First-principles data

Crystal & Symmetry & Case & Theory & Result \\
\hline
zinc-blende InAs & F4̄3m, No. 216 & arsenic-site oxygen (OAs), charge +1 & hybrid DFT (HSE06) & oxygen–indium distance for the 3 closest indium neighbors 2.22 angstrom; longitudinal force constant Φ_L(O–In) for the 3 In atoms nearest to O 4.1 eV/Å²; interatomic distance r(O–In) to the 4th closest In atom 3.69 angstrom; spring constant along the line from oxygen to the 4th closest indium atom -0.6 eV/Å² \\
wurtzite InN & - & nitrogen-site oxygen (ON), charge +1 & DFT-PBEsol & oxygen–indium distance for the 4 closest indium neighbors 2.23 angstrom \\
bixbyite In₂O₃ & - & - & hybrid DFT (HSE06) & distance between O and its nearest In neighbour 2.13 angstrom; spring constant for stretching between oxygen and the closest indium atom 5.9 eV/Å²; 2nd shortest O-In interatomic distance around O 2.18 angstrom; O–In stretching force constant for the 2nd nearest In atom 4.2 eV/Å²; O–In distance (3rd nearest In atom) 2.21 angstrom; O–In bond-stretching force constant k (3rd closest In atom) 3.4 eV/Å² \\